DFT results

V5Pd (C2/m), -0.75% biaxial strain in the (001) plane by DFT (r2SCAN) → calculated bandgap energy 0.00 eV
CuHf2N4Sc (Cmcm, no. 63) by hybrid DFT (HSE06) → calculated bandgap energy 1.08 eV
Cu3Ta (Fm-3m, no. 225) by hybrid DFT (HSE06) → calculated bandgap energy 0.00 eV
Si4TiV (F222, no. 22) by vdW-DF2 → calculated bandgap energy 0.00 eV
FeTe6Ti3 (R-3, no. 148) by DFT (PBEsol) → calculated bandgap energy 0.00 eV
Sr4PBiS (I4mm), at 1 GPa by DFT (LDA) → calculated bandgap energy 0.43 eV
HgMg2SSe3Zn (Pm, no. 6) by HSEsol → calculated bandgap energy 1.73 eV
RuC4O4 (ruthenium tetracarbonyl) (Ibam, no. 72) by hybrid DFT (HSE06) → calculated bandgap energy 3.04 eV
Fe5Mn2Ti (I4/mmm, no. 139), pressure: 10 GPa by DFT (PBEsol) (remark: doubtful) → calculated bandgap energy 0.00 eV
Br4C4S3 (P-1, no. 2), pressure: 1 GPa by vdW-DF-cx → calculated bandgap energy 1.33 eV
Cs2KYBr6 (Fm-3m), +3.6% biaxial strain in the (001) plane by GW (G₀W₀@HSE06) → calculated bandgap energy 6.85 eV
S2Sb3 (I4/mmm, no. 139) by hybrid DFT (HSE06) → calculated bandgap energy 0.00 eV
Y2CrAlO6 (P4/mmm) by DFT (r2SCAN) (remark: not the ground state) → calculated bandgap energy 1.20 eV
Cd2Se3Te2Zn3 (Cm, no. 8) by TASK → calculated bandgap energy 1.97 eV
Sr2Co2CuO5 (Amm2) by hybrid DFT (HSE06) (remark: doubtful: the cells may be in different spin or electronic states, so their differences needn't come from the stated change) → calculated bandgap energy 0.00 eV
MgSc2Ir (P4/mmm), +1% biaxial strain in the (110) plane, other dimensions held by hybrid DFT (HSE06) → calculated bandgap energy 0.00 eV
As4Se3 (R-3m) by optB88-vdW → calculated bandgap energy 0.00 eV
SnC2O4 (C2/c), -0.5% biaxial strain in the (001) plane by hybrid DFT (HSE06) → calculated bandgap energy 3.72 eV
AlAsInP (P3m1, no. 156) by M11 → calculated bandgap energy 5.66 eV
AgS7Sc5Se (R3m, no. 160) by mTASK → calculated bandgap energy 2.46 eV
Sc6RuTe2 (P-62m) by MS-PBEl → calculated bandgap energy 0.00 eV
AsO6PbSb (P312, no. 149) by hybrid DFT (HSE06) → calculated bandgap energy 3.44 eV
W4Ru3Ir (Fmm2) by DFT (r2SCAN) → calculated bandgap energy 0.00 eV
Sr3Zn (P4/mmm, no. 123) by SCAN → calculated bandgap energy 0.00 eV